Simulation summary

HSE run on a Ga vacancy near the interface of Al2SiO5 on GaN(0001), 0.8 Å into the GaN from interface 1, the Ga face, (0001), of GaN against Al2SiO5, at a site bonded to 3 N + 1 O (remark: one site in one model; the defect moves or rebonds away from this site) finished: net spin magnetic moment in charge state +4 = 1 μB, shortest N-N distance across the vacancy in charge state +4 = 1.09 angstrom, largest atomic Hirshfeld spin population, on N, charge state +4 = 0.76 μB
HSE run on a Ga vacancy near the interface of SiO2 on the polar faces of GaN, 3.3 Å into the GaN from interface 1, the Ga face, (0001), of GaN against SiO2, at a site bonded to 4 N (remark: one site in one model) finished: net spin magnetic moment in charge state -1 = 2 μB, shortest N-N distance across the vacancy in charge state -1 = 3.45 angstrom, largest atomic Hirshfeld spin population, on N, charge state -1 = 0.76 μB
HSE run on Ti substituting for Si near the interface between Si4O5N2 and Si(001), at a depth of 1.5 Å in amorphous Si4O5N2 from interface 2, with 1 N and 3 O nearest neighbors (remark: one site in one model) finished: net spin magnetic moment in charge state 0 = 0.00 μB, shortest interatomic distance from the Ti atom to a bonded neighbour, O, charge state 0 = 1.749 angstrom, q_IAO(Ti), charge state 0 = 1.51 e
HSE run on interstitial H near the pseudomorphic Al0.25Ga0.75As/GaAs(001) interface, 0.1 Å into GaAs from interface 1, bonded to 1 As + 1 Ga at charge +1 and to 1 Ga at charge -1 (remark: one site in one model) finished: net spin magnetic moment in charge state -1 = 0.00 μB, shortest interatomic distance from the H atom to a bonded neighbour, Ga, charge state -1 = 1.667 angstrom, q_IAO(H), charge state -1 = -0.19 e
HSE run on O vacancy with added F near the interface of SiO2 on the polar faces of 4H-SiC, 0.7 Å into the amorphous SiO2 from interface 2, the C face (000-1) of 4H-SiC against SiO2 (remark: one site in one model; its depth differs with its charge) finished: net spin magnetic moment in charge state 0 = 1 μB, shortest interatomic distance from the F atom to a bonded neighbour, Si, charge state 0 = 1.566 angstrom, q_IAO(F), charge state 0 = -0.53 e, largest atomic Hirshfeld spin population, on C, charge state 0 = 0.61 μB
HSE run on germanium vacancy close to the Ge(001)/HfO2 interface, 7.5 Å inside the Ge from Ge/HfO2 interface 1 (top (001) face of Ge), site with 4 bonds to Ge (remark: one site in one model) finished: net spin magnetic moment in charge state 0 = 0.00 μB, shortest Ge-Ge distance across the vacancy in charge state 0 = 3.13 angstrom
HSE run on germanium vacancy close to the Ge(001)/Al2O3 interface, 0.6 Å into the Ge from interface 1, the upper (001) face of Ge against Al2O3, at a site bonded to 2 Ge + 2 O (remark: one site in one model; the defect moves or rebonds away from this site; its rebonding leaves an atom further out short of a bond) finished: net spin magnetic moment in charge state -4 = 0.00 μB, minimum O-Ge distance across the vacancy (q = -4) = 1.76 angstrom
HSE run on V_O + F near the interface of a-ZrO2 on a-SiO2, depth in a-ZrO2 = 1.2 Å, relative to interface 1 (remark: one site in one model; its depth differs with its charge) finished: net spin magnetic moment in charge state +1 = 0.00 μB, shortest interatomic distance from the F atom to a bonded neighbour, Zr, charge state +1 = 2.078 angstrom, q_IAO(F), charge state +1 = -0.49 e
HSE run on Si_Ge in free-standing puckered monolayer GeSe (remark: such sites, shapes and spins missed their lab check) finished: μ_spin, net, at charge -2 = 0.0 μB, nearest-neighbor Si–Se distance in charge state -2 = 2.26 angstrom, Bader (QTAIM) charge of the Si atom, q = -2 = 1.39 e
HSE run on interstitial potassium close to the interface of SiO2 with the (001) face of silicon (model 2), 0.4 Å into the amorphous SiO2 from interface 1, bonded to 6 O at charge +1 (remark: one site in one model) finished: net spin magnetic moment in charge state +1 = 0.00 μB, shortest interatomic distance from the K atom to a bonded neighbour, O, charge state +1 = 2.642 angstrom, q_IAO(K), charge state +1 = 0.87 e
HSE run on nitrogen vacancy with an added hydrogen atom near the interface of Si3N4 deposited on the polar faces of Al0.25Ga0.75N, Si3N4/Al0.25Ga0.75N interface #2 (N-polar, (000-1)), 1.4 Å on the amorphous Si3N4 side (remark: one site in one model) finished: net spin magnetic moment in charge state 0 = 0.00 μB, shortest interatomic distance from the H atom to a bonded neighbour, Si, charge state 0 = 1.472 angstrom, q_IAO(H), charge state 0 = -0.21 e
HSE run on a Ga vacancy near the interface of Al2O3 on As-terminated In0.5Ga0.5As(001), 5.4 Å into the In0.5Ga0.5As from interface 1, the upper As-terminated (001) face of In0.5Ga0.5As against Al2O3, at a site bonded to 4 As (remark: one site in one model) finished: net spin magnetic moment in charge state -1 = 0.00 μB, shortest As-As distance across the vacancy in charge state -1 = 2.58 angstrom
HSE run on C-site vacancy in the interface region of Al2O3 on a 4H-SiC(0001) substrate, in 4H-SiC at a depth of 1.4 Å from its Si-face (0001) interface with Al2O3 (no. 1), 4 Si in the site's first shell (remark: one site in one model) finished: net spin magnetic moment in charge state -2 = 0.00 μB, shortest Si-Si distance across the vacancy in charge state -2 = 2.36 angstrom
rev-vdW-DF2 on r²SCAN+rVV10 geometries run on one Se atom on free-standing graphene with a Stone-Wales defect, position: landing site (remark: bonds of the sheet break open; new bonds form within the sheet; the atom heals the defect) finished: magnetic moment from the integrated net spin density = 1.99 μB
HSE run on an adatom of Ti on free-standing monolayer WSe2 (2H) under 4% biaxial tension (remark: the same atoms are lower as another defect; such sites, shapes and spins missed their lab check) finished: μ_spin, net, at charge +2 = 2 μB, nearest-neighbor Ti–Se distance in charge state +2 = 2.56 angstrom, Δz of Ti above the outermost atomic plane (q = +2) = 1.54 angstrom, Bader (QTAIM) charge of the Ti atom, q = +2 = 1.34 e, μ_spin, net, at charge +1 = 3 μB, nearest-neighbor Ti–Se distance in charge state +1 = 2.58 angstrom
HSE run on near-interface N_O after H addition in a stack of amorphous Al2O3 on (001)-oriented bixbyite In2O3, 2.5 Å from interface 1, on the bixbyite In2O3 side (remark: one site in one model; the passivant doesn't stay bonded at the defect; its depth differs with its charge) finished: net spin magnetic moment in charge state +4 = 0.00 μB